VASP (LDA) gives Zn knocked out of GaN at +0.5% strain a threshold electron energy Eth for atomic displacement of 344 keV, a Frenkel defect energy of 8.19 eV, a recombination barrier of 0.652 eV and a relaxation volume of the pair of 12.3 Å^3.
PBEsol Born-Oppenheimer dynamics with relativistic knock-on kinematics gives the Cd primary knock-on atom in GaN strained by −2% a threshold electron energy Eth for atomic displacement of 597 keV.
VASP (LDA) predicts that the Mg primary knock-on atom in AlP strained by −1.1% has a threshold electron energy Eth for atomic displacement of 81.9 keV, a Frenkel defect energy of 3.69 eV, a recombination barrier of 0.815 eV and a relaxation volume of the pair of -11.0 Å^3.
VASP (LDA) predicts that the Sn primary knock-on atom in AlSb strained by −2% has a threshold electron energy Eth for atomic displacement of 366 keV, a Frenkel defect energy of 3.89 eV, a recombination barrier of 0.828 eV and a relaxation volume of the pair of -17.2 Å^3.